Simulation summary

| Crystal | Space group | System | Method | Remark | Result |
|---|---|---|---|---|---|
| W | No. 229 | unsupported 1.12-nm-thick nanosheet with (110) faces, made, 5 atomic layers thick, [001] transport direction, T = 300 K | PBEsol on rescaled r2SCAN geometries | not checked against measurements | ballistic-limit G/W 18.5 G₀/nm; area-normalized ballistic conductance 1.28 ×10¹⁵ S/m²; ballistic conductance per area normalized to the bulk value 1.30; electrical conductivity normalized to the bulk value for the same constant relaxation time 1.05 |
| Mo | No. 229 | unsupported 1.12-nm-thick nanosheet with (110) faces, made, 5 atomic layers thick, top surface covered by an ordered fluorine overlayer at 7.1 atoms nm⁻², T = 300 K, current ∥ [1-1-1] | r²SCAN | not checked against measurements | ballistic-limit G/W 14.3 G₀/nm; area-normalized ballistic conductance 0.991 ×10¹⁵ S/m²; ballistic conductance per area normalized to the bulk value 0.823; electrical conductivity normalized to the bulk value for the same constant relaxation time 0.588; ballistic conductance normalized to the clean-film value in the same crystallographic direction 0.747 |
| Ru | No. 194 | unsupported 1.07-nm-thick nanosheet with (0001) faces, made, 5 atomic layers thick, top surface covered by an ordered oxygen overlayer at 7.9 atoms nm⁻², T = 300 K, current ∥ [11-20] | PBEsol on rescaled r2SCAN geometries | not checked against measurements | ballistic-limit G/W 17.2 G₀/nm; area-normalized ballistic conductance 1.26 ×10¹⁵ S/m²; ballistic conductance per area normalized to the bulk value 0.854; electrical conductivity normalized to the bulk value for the same constant relaxation time 0.585; ballistic conductance normalized to the clean-film value in the same crystallographic direction 0.695 |
| platinum silicide PtSi | No. 62 | unsupported 1.12-nm-thick nanosheet with (100) faces, made, 16-atomic-layer slab, both surfaces Si-terminated, unrelaxed spacing of 0.96 Å to the subsurface Pt layer, T = 300 K, transport along [010] | RPBE on rescaled r2SCAN geometries | not checked against measurements | ballistic-limit G/W 6.10 G₀/nm; area-normalized ballistic conductance 0.416 ×10¹⁵ S/m²; ballistic conductance per area normalized to the bulk value 0.979; electrical conductivity normalized to the bulk value for the same constant relaxation time 0.907 |
| titanium silicide TiSi2 | No. 70 | unsupported 1.07-nm-thick nanosheet with (001) faces, made, [100] transport at 300 K, thickness of 5 atomic layers, lattice parameters ordered a < b < c | PBEsol on rescaled r2SCAN geometries | not checked against measurements; functionals differ widely on its moments | ballistic conductance per width G/W at -0.2 eV relative to the Fermi level 5.79 G₀/nm; ballistic conductance per width G/W at -0.1 eV relative to the Fermi level 5.95 G₀/nm; ballistic conductance per width G/W at +0.1 eV relative to the Fermi level 7.92 G₀/nm; ballistic conductance per width G/W at +0.2 eV relative to the Fermi level 8.82 G₀/nm |
| cobalt silicide CoSi2 | No. 225 | unsupported 0.71-nm-thick nanosheet with (100) faces, made, conduction along [011] at 300 K, ordered array of 7.1 oxygen adatoms per nm² on the upper face of 5 atomic layers ending in silicon on both sides | RPBE on rescaled r2SCAN geometries | not checked against measurements | ballistic-limit G/W 5.96 G₀/nm; area-normalized ballistic conductance 0.644 ×10¹⁵ S/m²; ballistic conductance per area normalized to the bulk value 0.822; electrical conductivity normalized to the bulk value for the same constant relaxation time 0.503; ballistic conductance normalized to the clean-film value in the same crystallographic direction 0.965 |
| intermetallic CoAl | No. 221 | unsupported 1.22-nm-thick nanosheet with (111) faces, made, 15 atomic layers thick, Al-terminated top and bottom, current in the [10-1] direction at 300 K | r2SCAN on rescaled PBEsol geometries | not checked against measurements | ballistic-limit G/W 8.65 G₀/nm; area-normalized ballistic conductance 0.549 ×10¹⁵ S/m²; ballistic conductance per area normalized to the bulk value 1.45; electrical conductivity normalized to the bulk value for the same constant relaxation time 1.07 |
| Ir | No. 225 | unsupported 1.77-nm-thick nanosheet with (110) faces, made, 13 atomic layers thick, [001] transport direction, T = 300 K | PBEsol on rescaled r2SCAN geometries | not checked against measurements | ballistic conductance per width G/W at -0.2 eV relative to the Fermi level 28.7 G₀/nm; ballistic conductance per width G/W at -0.1 eV relative to the Fermi level 27.6 G₀/nm; ballistic conductance per width G/W at +0.1 eV relative to the Fermi level 29.2 G₀/nm; ballistic conductance per width G/W at +0.2 eV relative to the Fermi level 29.4 G₀/nm |
| niobium silicide NbSi2 | No. 180 | unsupported 0.44-nm-thick nanosheet with (0001) faces, made, 2 atomic layers thick, [11-20] transport direction, T = 300 K | PBEsol on rescaled r2SCAN geometries | not checked against measurements | ballistic-limit G/W 3.68 G₀/nm; area-normalized ballistic conductance 0.653 ×10¹⁵ S/m²; ballistic conductance per area normalized to the bulk value 1.81; electrical conductivity normalized to the bulk value for the same constant relaxation time 2.32 |
| molybdenum phosphide MoP | No. 187 | unsupported 1.11-nm-thick nanosheet with (0001) faces, made, conduction along [1-100] at 300 K, ordered array of 5.5 hydrogen adatoms per nm² on the upper face of 7 atomic layers ending in molybdenum on both sides | PBEsol + non-self-consistent spin-orbit coupling on rescaled r2SCAN geometries | not checked against measurements | ballistic-limit G/W 9.07 G₀/nm; area-normalized ballistic conductance 0.635 ×10¹⁵ S/m²; ballistic conductance per area normalized to the bulk value 1.03; electrical conductivity normalized to the bulk value for the same constant relaxation time 0.467; ballistic conductance normalized to the clean-film value in the same crystallographic direction 0.927 |
| Co | Fm-3m | free-standing 0.73 nm thick (110) film, 6 atomic layers, 300 K, current along [001] | RPBE on rescaled PBEsol geometries | not checked against measurements | ballistic conductance per width G/W at -0.2 eV relative to the Fermi level 11.2 G₀/nm; ballistic conductance per width G/W at -0.1 eV relative to the Fermi level 11.7 G₀/nm; ballistic conductance per width G/W at +0.1 eV relative to the Fermi level 12.5 G₀/nm; ballistic conductance per width G/W at +0.2 eV relative to the Fermi level 13.8 G₀/nm |
| Nb | No. 229 | unsupported 1.15-nm-thick nanosheet with (111) faces, made, 12 atomic layers thick, [10-1] transport direction, T = 300 K | r²SCAN | not checked against measurements; magnetic here, unlike the bulk, perhaps spuriously; functionals differ widely on its moments | ballistic-limit G/W 5.12 G₀/nm; area-normalized ballistic conductance 0.345 ×10¹⁵ S/m²; ballistic conductance per area normalized to the bulk value 0.187; electrical conductivity normalized to the bulk value for the same constant relaxation time 0.0592; fraction of the ballistic conductance carried by the more conductive spin channel 50 % |
| tungsten carbide WC | No. 187 | unsupported 0.51-nm-thick nanosheet with (10-10) faces, made, [1-210] transport at 300 K, 4 atomic planes, top and bottom surfaces differ, upper one terminated by C | PBEsol on rescaled r2SCAN geometries | not checked against measurements; functionals differ widely on its moments | ballistic-limit G/W 10.0 G₀/nm; area-normalized ballistic conductance 1.55 ×10¹⁵ S/m²; ballistic conductance per area normalized to the bulk value 5.11; electrical conductivity normalized to the bulk value for the same constant relaxation time 4.55; fraction of the ballistic conductance carried by the more conductive spin channel 51 % |
| Pd2Si | P-62m | free-standing 0.56 nm thick (10-10) film, 7 atomic layers, both faces Pd-terminated and cut 0.34 Å above the next Si layer, 300 K, current along [1-210] | PBEsol on rescaled r2SCAN geometries | not checked against measurements | ballistic conductance per width G/W at -0.2 eV relative to the Fermi level 3.44 G₀/nm; ballistic conductance per width G/W at -0.1 eV relative to the Fermi level 2.98 G₀/nm; ballistic conductance per width G/W at +0.1 eV relative to the Fermi level 2.04 G₀/nm; ballistic conductance per width G/W at +0.2 eV relative to the Fermi level 2.03 G₀/nm |
| intermetallic NiAl | No. 221 | unsupported 0.61-nm-thick nanosheet with (110) faces, made, 3 atomic layers thick, top surface covered by an ordered oxygen overlayer at 8.6 atoms nm⁻², T = 300 K, current ∥ [001] | r²SCAN | not checked against measurements | ballistic conductance per width G/W at -0.2 eV relative to the Fermi level 6.68 G₀/nm; ballistic conductance per width G/W at -0.1 eV relative to the Fermi level 6.76 G₀/nm; ballistic conductance per width G/W at +0.1 eV relative to the Fermi level 5.46 G₀/nm; ballistic conductance per width G/W at +0.2 eV relative to the Fermi level 4.61 G₀/nm |
| molybdenum silicide Mo3Si | No. 223 | unsupported 0.67-nm-thick nanosheet with (100) faces, made, transport at 300 K along the in-plane <100> axis of higher resistivity, slab of 5 atomic layers ending in Mo/Si planes on both sides | RPBE on rescaled r2SCAN geometries | not checked against measurements | ballistic-limit G/W 6.45 G₀/nm; area-normalized ballistic conductance 0.738 ×10¹⁵ S/m²; ballistic conductance per area normalized to the bulk value 0.918; electrical conductivity normalized to the bulk value for the same constant relaxation time 0.711 |